DFT results

compound	symmetry	case	theory	remark	average of the 9 shortest interatomic distances from the doping site [Å]
Ba3Hf2O7 (barium hafnium oxide)	I4/mmm	Y-for-Ba substitution (9-fold site), 1 of 6 replaced	r²SCAN	doubtful: the result may have an error that comes from the set-up or the analysis	2.748
CsCl2	I4/mmm	Sr substituting for Cs, 1 in 10	HSE06	doubtful: the cell's symmetry or starting geometry may have kept it from a lower structure	3.525